Simulation summary

Within r2SCAN with a full core hole, an O atom (neighbours Zn at 1.98 Å (which has 4 O), Zn at 2.06 Å (5 O), In at 2.10 Å (5 O), In at 2.16 Å (5 O)) in amorphous InGaZnO4 with a low mass density of 4.75 g cm⁻³ (pristine, quenched model 6, 1 eV broadening, energies calibrated against the measured ZnO peak) (remark: such values missed their lab check; a learned potential made the glass) is found to have an oxygen K-edge XAS onset (0.25 Mb cross-section threshold) of 531.60 eV, a center of gravity of the O K-edge absorption from 528 to 548 eV of 538.78 eV, an oxygen K-edge absorption peak energy (1st of 3 peaks) of 533.6 eV, an O K-edge XAS peak position (peak 2 of 3) of 537.2 eV and an energy of the 3rd of 3 peaks in the O K-edge XAS spectrum of 542.3 eV.